| Compound | Symmetry | System | Functional | Remark | Result |
|---|---|---|---|---|---|
| non-crystalline In-Zn oxide of metal composition In:Zn = 5:1 | - | O atom (bonded to 4 In; 3.87 Å from the defect) at interstitial H (charge +1; as a hydroxyl; nearest metals In at 2.7 Å, Zn at 2.7 Å, In at 2.8 Å, In at 2.9 Å and In at 3.2 Å) | r2SCAN | not checked against measurements; a learned potential made the glass; includes a lasting rearrangement of the glass; without the cell's charged background, about 0.2 eV higher per unit of positive charge; with the core hole its sign may differ | initial-state chemical shift of the O 1s binding energy from its mean in the defect-free film 0.37 eV; O 1s binding energy shift in the initial-state approximation, relative to the same atom without the defect -0.09 eV |
| 1.56 at.% Zn-substituted Si (Fd-3m, impurity density 7.7×10²⁰ cm⁻³) | - | neutral dopants arranged periodically, cell fixed to the undoped r2SCAN cell | r2SCAN | - | mean stress-free linear lattice strain 0.036 %; linear lattice dilation per unit dopant density 0.46 Å3 |
| non-crystalline In-Ga oxide of metal composition In:Ga = 1:2 | - | In atom (bonded to 5 O; 3.53 Å from the defect) at interstitial H (charge -1; as H on metal; nearest metals In at 1.9 Å, In at 2.0 Å, Ga at 3.2 Å, Ga at 3.2 Å and In at 3.5 Å) | HSE06 on r2SCAN geometries | such values missed their lab check, which had only other elements; a learned potential made the glass; usually not the lowest form at this charge; includes a lasting rearrangement of the glass; the sign means little, as η is near 1 | quadrupole coupling constant C_Q of ¹¹⁵In -304 MHz |
| antiferrodistortive strontium titanate | - | Ni dopant on a Ti site (NiTi), μ$_{tot}$(q = -1) = 1 μB, μ$_{tot}$(q = -2) = 2 μB | DD-r2SCAN | one charge is never the lowest (negative U); the carrier changes its orbital on the way; depends on the cell's size; may include a distortion of the host itself; such barriers missed their lab check, and real ones can be far lower | classical thermal barrier for electron capture from the 1D configuration-coordinate model, starting charge state -1 0.44 eV; Marcus barrier for conduction-band electron capture by the -1 charge state 0.57 eV; Marcus barrier for valence-band hole capture by the -2 charge state 0.01 eV |
| short-circuited Mo(110)/wurtzite Al$_{0.67}$Sc$_{0.33}$N(0001)/Mo(110) capacitor | - | 8 cation planes thick, ordered alloy with zigzag chains of the rarer cation, bcc Mo strained to fit the film, single domain, with Ga in place of all the outermost cations at its top interface, polarized toward the top interface | PBEsol on r2SCAN+rVV10 geometries | not checked against measurements | change in conduction band offset at the top electrode relative to the stoichiometric interface 0.54 eV |
| CH2CH2OH adsorbed on Ru(0001) precovered with 9.8 CO per nm² | - | 1.02 nm² cell | r2SCAN+rVV10//rev-vdW-DF2 | the same calculation in rev-vdW-DF2 missed its lab check on clean surfaces | formation energy referenced to gas-phase CH$_{4}$, H$_{2}$O and H$_{2}$ 1.08 eV; change in E$_{ads}$ with respect to the pristine surface (positive = less strongly bound) -0.09 eV |
| bare β-Si3N4(10-10) | - | N atom (bonded to 2 C and Hf, and to Si of the surface; one of 2 alike) of intact adsorbed Hf(NMe2)4, coverage 0.76 per nm² | PBEsol ΔSCF on r2SCAN+rVV10 geometries | its lab check passed, but had no case like this; at best metastable, as a reacted form is lower; a bond of the surface opens | N 1s binding energy (referenced to the vacuum level of the adsorbate-free surface, calibrated to one measured line) 406.11 eV; N 1s relative binding energy (substrate line set to zero) 2.45 eV |
| hydroxylated (101) face of α-cristobalite SiO$_{2}$ with 4.9 OH nm⁻² present as single silanols | - | band of the Si-O stretch of OH bonded to Si (mixed with the bend of OH bonded to Si; motion of the slab's own bonds; 8 modes per cell) at the reacting site before the step O-H* + SiMe3Cl → O-SiMe2Cl* + CH4, cell area 1.6 nm² | PBEsol | not checked against measurements; rough, from few k-points | IR intensity per cell summed over both in-plane directions 960 km/mol |
| trigonal tantalum hemicarbide | P-3m1 | vacancy-mediated Hf diffusion, on the Ta sublattice, in a pair with one Ta vacancy | RPBE on r2SCAN geometries | not checked against measurements | binding energy of the solute–vacancy pair (positive values mean binding) 0.20 eV |
| gaseous CHF2CN | - | name: difluoroacetonitrile | binary-encounter-Bethe (BEB) theory on G0W0 levels//ωB97X-D3(BJ) | not checked against measurements | incident electron energy at maximum ionization cross section 102 eV |
| 2H-aluminum nitride | - | Ir dopant on an Al site (IrAl), defect conc. 1E20/cm3, q = -1, 3 unpaired e⁻, directional avg., excl. free-carrier scattering | HSE06 (partly with r2SCAN force constants) + T-matrix and Boltzmann transport | the same calculation in r2SCAN missed its lab check on dopants that give free carriers; the defect's scattering is probably a little low; leaves out scattering by the defect's spin or reorientation | lattice thermal conductivity (LTC) at T = 200 K 138 W m⁻¹ K⁻¹; lattice thermal conductivity (LTC) at T = 400 K 96.3 W m⁻¹ K⁻¹; lattice thermal conductivity (LTC) at T = 600 K 72.2 W m⁻¹ K⁻¹ |
| 6-cation-layer rutile (P42/mnm) TiO$_{2}$(110) slab in vacuum | - | 2×1 cell, bare, 1 Be on Ti sites and 1 O vacancy per 38 Å² cell, dopants in the outermost cation layer | r2SCAN on r2SCAN+rVV10 geometries | not checked against measurements | solution energy (taking up wurtzite BeO and giving off rutile TiO2) 1.290 eV per Be; doping-induced shift of the dopant-side vacuum level relative to the far-side vacuum level 0.10 eV |
| product complex of the gas-phase protolysis Sc(Me-amd)Cp2 + HCl → Sc(Me-amd)CpCl + CpH | - | singlet; Me-amd: N,N'-dimethylacetamidinate | ωB97X-D3(BJ) | - | Sc–C separation for the bond that undergoes scission in the reaction 3.00 angstrom; Mayer bond index of the Sc-C bond that the reaction cleaves 0.22; H–Cl separation for the bond that undergoes scission in the reaction 2.86 angstrom; Mayer bond index of the H-Cl bond that the reaction cleaves 0.00; separation of the scandium and chlorine atoms between which the reaction forms a bond 2.37 angstrom; MBO(Sc–Cl) for the bond formed during the reaction 0.95 |
| Nb in place of one Ir atom 1.8 Å below the Ir(100) surface | - | - | RPBE on rescaled rev-vdW-DF2 geometries | the same calculation in rev-vdW-DF2 missed its lab check on pure metals; the real surface reconstructs, unlike this one | substitution energy E$_{sub}$ (Nb on the Ir site, elemental solid reference states) -2.23 eV; E$_{seg}$ (vs. equivalent site 3.8 Å deep, negative when this site is preferred) -0.51 eV |
| orthorhombic disilicon dinitride oxide | Cmc2$_{1}$ | Cr dopant on a Si site (CrSi), charge +1, spin 1/2, about C1 symmetry, nucleus: Si with 1 O at 1.61 Å and 3 N at 1.70 to 1.77 Å, 3.0 Å from the atom with the most spin | DD-PBE0 on HSE06 geometries | the isotropic part lacks core polarization | isotropic ²⁹Si hyperfine parameter A$_{iso}$ -24.4 MHz; ²⁹Si anisotropic hyperfine parameter b (with A∥ = a + 2b) -2.14 MHz |
| monoclinic hafnium oxide | P2$_{1}$/c | C dopant on an O site paired with a Ca dopant on a Hf site (CO–CaHf), charge -1, spin 1/2, on the O site with 3 Hf at a mean 2.08 Å, about C1 symmetry, nucleus: Hf with 7 O at 2.04 to 2.23 Å, 3.11 Å from the atom with the most spin | DD-PBE0 on HSE06 geometries | the isotropic part lacks core polarization | A$_{iso}$(¹⁷⁷Hf) 25.2 MHz; axial part (A∥ − A$_{iso}$)/2 of the ¹⁷⁷Hf hyperfine tensor 1.75 MHz |
| alpha-AlF$_{3}$ (01-12) slab with one surplus AlF$_{3}$ formula unit on the surface | - | ligand transfer F* + Sn(acac)2 → acac* + SnF(acac), which hands acac to the added Al atom (originally bonded to 5 F), 1.92 nm² surface cell | ωB97M-V//r2SCAN+rVV10 | not checked against measurements; the product has a lower form | ΔE from the most strongly bound state found to the isolated products 2.72 eV |
| amorphous Ga-Zn oxide (Ga:Zn = 5:1) | - | O atom (bonded to 2 Ga and 1 Zn; 2.92 Å from the defect) at interstitial H (charge -1; as H on metal; nearest metals Ga at 1.5 Å, Zn at 2.0 Å, Ga at 3.0 Å, Ga at 3.3 Å and Ga at 3.3 Å) | HSE06 on r2SCAN geometries | such values missed their lab check; a learned potential made the glass; usually not the lowest form at this charge; includes a lasting rearrangement of the glass | electric quadrupole coupling constant C_Q of the O-17 nucleus -5.79 MHz |
| Si$_{44}$O$_{66}$ model of amorphous SiOₓ with x = 1.5 | - | one N2 molecule, at one cell's bottleneck, in a ring of 6 Si and 6 O atoms, centred 2.18 Å from the nearest atom of the undisturbed glass, closest contact N to O 2.58 Å | r2SCAN on r2SCAN+rVV10 geometries | not checked against measurements; the glass is a bond-switching model | gas permeation barrier, taken as the maximum insertion energy along the easiest path through the glass with respect to the free gas 1.20 eV; diffusion activation energy E$_{D}$ (maximum along the most favourable pathway through the glass, measured from the most stable site) 1.20 eV |
| Al diffusion along the Σ13 (510)[001] symmetric tilt grain boundary in bcc Mo | - | - | RPBE | the same calculation in r2SCAN missed its lab check | segregation energy from the Mo lattice interior, most stable bulk site as reference (negative = stable segregation) -0.27 eV |
| S diffusion along the coincidence interface of Ru(0001) with N-terminated TiN(111) | - | commensurate 16:13 interface supercell, rotated 13.9°, TiN strained 0.3%/0.3% | PBEsol | the same calculation in r2SCAN missed its lab check; an idealized interface | substitutional S energy relative to the most stable S site there 0.00 eV; relative energy of the substitutional S–vacancy pair on Ru sites, referenced to the most stable S state there 0.93 eV |
| rhombohedral lanthanum aluminate | - | Mo dopant on an Al site (MoAl) | r2SCAN | - | r$_{min}$(Mo–O), charge state q = +3 1.90 angstrom; off-center displacement of Mo (charge state +3) 0.00 angstrom; r$_{min}$(Mo–O), charge state q = +2 1.90 angstrom; off-center displacement of Mo (charge state +2) 0.00 angstrom; r$_{min}$(Mo–O), charge state q = +1 1.97 angstrom; off-center displacement of Mo (charge state +1) 0.00 angstrom |
| dimerized Si(100) (2×1) fully covered by OH/H pairs, one per dimer, with the OH groups in line along one side of the row | - | Si atom (in SiH2; bonded to 2 H, and to 2 O of the surface) of the adsorbed product of the step O-H* + O-SiH2Cl* → (O)2SiH2* + HCl (earlier: SiH2Cl2 binds at O-H and loses Cl as HCl), adsorbed at a surface density of 0.85 × 10¹⁴ per cm² | PBEsol ΔSCF on r2SCAN+rVV10 geometries | not checked against measurements; the surface is metastable, as it has a lower form; the product may have lower forms | Si 2p3/2 BE shift relative to gas-phase SiH$_{2}$Cl$_{2}$ (Si bonded to 2 H and 2 Cl) -2.48 eV |
| Al grain boundary diffusion along the Σ9 (114)[1-10] symmetric tilt boundary in fcc Cu | - | - | PBEsol | the same calculation in r2SCAN missed its lab check | substitutional Al energy relative to the most stable Al site there 0.00 eV; relative energy of the substitutional Al–vacancy pair on Cu sites, referenced to the most stable Al state there 0.95 eV; ΔE$_{int}$ for Al (interstitial or interstitialcy, relative to the most stable Al state there) 1.82 eV |